Calculated properties

PBEsol ΔSCF on r2SCAN+rVV10 geometries gives a surface Ga atom (bonded to 3 N, and to Cl of the adsorbate; 0.1 Å above the adsorbate-free surface's top heavy atom) beside reacted Cl2 (split into Cl (on N) and Cl (on Ga)) on bare GaN(10-10) (coverage 1.01 per nm²) (remark: its lab check passed, but had no case like this; other products may be lower) a binding energy offset of the gallium 2p3/2 photoemission peak from the substrate's own peak of 0.69 eV. r2SCAN on HSE06 geometries gives Hf(Al)–V(Al) in α-aluminum oxide (space group R-3c, No. 167) (charge +1, spin 3/2, about C1 symmetry, nucleus: O with 3 Al at 1.87 to 1.95 Å, with the most spin) (remark: the ground state is unsure; in a test radical the isotropic part was over 25% off the all-electron value) an a_iso(¹⁷O) of -31.6 MHz and an anisotropic part b of the ¹⁷O hyperfine interaction (A∥ = a_iso + 2b) of -38.3 MHz. hybrid DFT (HSE06) gives oxygen interstitial (O_i) in a-In-Ga-Zn-O with In:Ga:Zn = 2:3:1 (at a site where it rests at charge 0 as a peroxide ion, with O bonded to Ga at 2.09 Å, In at 2.26 Å, In at 2.42 Å, and O bonded to In at 2.18 Å, In at 2.28 Å) (remark: a learned potential made the glass; not checked against measurements, and a related check on crystals missed; a single hole may be bound too weakly; one site in one model; includes a lasting rearrangement of the glass; a lower form of another sort isn't counted) a defect correlation energy U_eff of -0.96 eV. DFT (r2SCAN) gives an O atom (bonded to 3 Ga; 3.69 Å from the defect) (the lower in shift of 2 such) at interstitial H (charge +1; as a hydroxyl; nearest metals Zn at 2.3 Å, Ga at 2.4 Å, Zn at 2.5 Å, Ga at 2.7 Å and Ga at 3.2 Å) in Ga-Zn-O in the amorphous phase (Ga:Zn at. ratio 2:1) (remark: not checked against measurements; a learned potential made the glass; includes a lasting rearrangement of the glass; without the cell's charged background, about 0.2 eV higher per unit of positive charge; with the core hole its sign may differ) an initial-state O 1s binding energy relative to the average for oxygen in the defect-free film of 0.09 eV and an initial-state ΔBE(O 1s) vs. the same atom without the defect of 0.10 eV. PBEsol ΔSCF on r2SCAN+rVV10 geometries gives a surface Ge atom (bonded to 3 Ge, and to Si of the adsorbate; 1.6 Å below the adsorbate-free surface's top heavy atom) beside reacted Si2H6 (split into H3OSi (with OH from the slab, on Ge) and H4Si (with no bond to the surface)) on (2×1)-reconstructed Ge(100) surface with one Ge–OH and one Ge–H per dimer, all Ge–OH on the same side of the row (coverage 0.78 per nm²) (remark: its lab check passed, but had no case like this; a 3p hole stands in for the 3d one; other products may be lower) a BE(Ge 3d5/2) relative to E_vac of the surface prior to adsorption (single-line experimental calibration) of 33.82 eV and a binding energy offset of the germanium 3d5/2 photoemission peak from the substrate's own peak of -0.05 eV. DFT (r2SCAN) predicts that polar orthorhombic (Pca21) Hf0.5Zr0.5O2 with Er on 6.25% of the cation sites and compensating vacancies on 1.56% of the O sites (clamped to the polar phase's (001) plane at +2% biaxial strain, in its own lowest orientation, one quasi-random Hf15Zr15Er2O63 cell) (remark: not checked against measurements) has a shortest edge length of the pseudo-cubic unit cell of 5.011 Å, a middle pseudocubic lattice parameter of 5.167 Å and a max(a_pc, b_pc, c_pc) of 5.382 Å. r2SCAN+rVV10//rev-vdW-DF2 predicts that SiH(CH3)3* → Si(CH3)3* + H* on acac-precovered Mo(110) (2.3 acac/nm²) (1.75 nm² cell, acac: acetylacetonate) (remark: the same calculation in rev-vdW-DF2 missed its lab check on clean surfaces' barriers; the layer has a lower arrangement that the search missed) has an activation energy from the adsorbed reactant of 0.43 eV and a transition-state level on the energy profile, with the gas-phase reactant as zero of -0.04 eV. DFT (r2SCAN) predicts that interstitial O near the interface of amorphous HfO2 on amorphous InGaZnO4 (3.8 Å into the amorphous HfO2 from interface 1, bonded to 3 Hf at charge +2, bonded to 1 Ga + 2 Hf + 1 In at charge -2, Fermi level at the VBM of amorphous InGaZnO4, against O2 molecules) (remark: one site in one model; the defect moves or rebonds away from this site; not checked against measurements) has a ΔE_f, charge state 0 of 0.44 eV and a ΔE_f, charge state -1 of 2.33 eV. r2SCAN ΔSCF on r2SCAN+rVV10 geometries gives a Ru atom (in HO2Ru; bonded to H and 2 O, and to C of the surface) of reacted RuO4 (split into HORu (with H from the slab, on C) and 3 × O (on Si)) on Si(111), with one CH3 on each top Si atom (coverage 0.87 per nm²) (remark: its lab check passed, but had no case like this; its calibration, in a metal, may not carry over; other products may be lower; less sure, as electrons probably drifted into a level that the hole pulls down; less sure for a transition metal in a compound) a BE(Ru 3d5/2) relative to E_vac of the surface prior to adsorption (single-line experimental calibration) of 285.30 eV. DFT (r2SCAN) predicts that a Si dangling bond (backed by two C and one O) near the interface of SiO2 on 3C-SiC(001) (0.8 Å into the 3C-SiC from interface 1, total charge 0, reaction: Si• + HF → Si-F + H) (remark: one path at one site in one model; the released atom ends up bonded, not free; only H's modes are counted, with one too many at the saddle; not checked against measurements) has a ΔE_ZPE‡ (forward, H) of -0.080 eV, a forward-barrier shift from zero-point motion with deuterium of -0.057 eV, a zero-point contribution to the barrier of the back reaction with hydrogen of -0.082 eV, a ΔE_ZPE,rev (D) of -0.058 eV, a reaction-energy shift from zero-point motion for ¹H of 0.002 eV and a reaction-energy shift from zero-point motion for ²H of 0.001 eV. DFT (r2SCAN) predicts that the indium vacancy complexed with 2 H in the vicinity of the interface of amorphous Al2O3 with bixbyite-type In2O3(001) (3.7 Å into the bixbyite In2O3 from interface 1) (remark: one site in one model; this method missed its lab check) has a length of the O-H bond, charge -1 of 0.971 Å, an ω_e of the O-H stretch, charge state -1 of 3682 cm^-1, an anharmonic O–H stretch-mode frequency at charge state -1 of 3507 cm^-1, a harmonic O-D bond-stretching wavenumber, charge state q = -1 of 2681 cm^-1 and an anharmonic O-D stretch wavenumber at charge state -1 of 2587 cm^-1. transition-state theory with Eckart tunneling on PBE0-D3(BJ)//ωB97X-D3(BJ) gives the exchange reaction Ga(CH3)3(g) + GeH4(g) → GaH(CH3)2(g) + GeH3CH3(g) (remark: not checked against measurements) a common logarithm of the high-pressure limiting rate coefficient in cm³ molecule⁻¹ s⁻¹ at 100 °C of -31.6, a common logarithm of the high-pressure limiting rate coefficient in cm³ molecule⁻¹ s⁻¹ at 200 °C of -27.8, a common logarithm of the high-pressure limiting rate coefficient in cm³ molecule⁻¹ s⁻¹ at 300 °C of -25.2 and a common logarithm of the high-pressure limiting rate coefficient in cm³ molecule⁻¹ s⁻¹ at 400 °C of -23.4. transition-state theory on HSE06-D3(BJ)//r2SCAN+rVV10 with a ωB97M-V cluster correction gives the reaction O-Si(SiCl3)Cl2* + tBuOH → O-Si(SiCl3)Cl(OtBu)* + HCl (co-reactant's ligand exchange; following O-H* + Si2Cl6 → O-Si(SiCl3)Cl2* + HCl; the grafted Si is bonded to one O of the surface; SiCl3 = trichlorosilyl) on OH-terminated α-cristobalite SiO2(101) with 4.9 OH nm⁻² as single silanols (1.63 nm² cell) (remark: r2SCAN+rVV10 missed its lab check on barriers; a higher saddle may lie on the way) a common logarithm of the rate coefficient in s⁻¹ for reaction from the adsorbed state at T = 100 °C of 3.9, a common logarithm of the rate coefficient in s⁻¹ for reaction from the adsorbed state at T = 200 °C of 5.7, a common logarithm of the rate coefficient in s⁻¹ for reaction from the adsorbed state at T = 300 °C of 6.8 and a common logarithm of the rate coefficient in s⁻¹ for reaction from the adsorbed state at T = 400 °C of 7.7. r2SCAN + T-matrix and Boltzmann transport gives Ti(i) in w-aluminum nitride (charge +2, 2 unpaired electrons, no free-carrier scattering, averaged over directions) (remark: this method missed its lab check on dopants that give free carriers; the defect's scattering is probably a little low; leaves out scattering by the defect's spin or reorientation) a number density of defects degrading the 300 K lattice thermal conductivity by 10% of 5.1e+18 cm^-3 and a number density of defects degrading the 300 K lattice thermal conductivity by 50% of 7.1e+19 cm^-3. r2SCAN+rVV10 gives the etch step *InCl + Cl2(g) → *InCl-Cl + Cl (on 1 As), where Cl is shared with In (Cl2 splitting its Cl-Cl bond; once the site has reacted with 1 Cl2) on clean InAs(110) slab (1.57 nm² cell) (remark: not checked against measurements; a barrierless path may exist; a higher saddle may lie on the way; a lower path may exist; the saddle covers only a later part of the step) a transition-state energy relative to the initial state of the path of 0.44 eV and a saddle-point energy relative to the separated reactants of -2.30 eV. PBE0-D3(BJ)/SMD//B3LYP-D4 with no outer waters gives the reaction [Sb(C2H3O2)(OH)2(H2O)] + C2H4O2 ⇌ [Sb(C2H3O2)2(OH)(H2O)] + H2O in aqueous solution (ligand, in any protonation state: acetate) (remark: not checked against measurements, and ωB97M-V/SMD's mean absolute error on binding constants is 9.3 log units) a log_10 K (25 °C) of -1.5.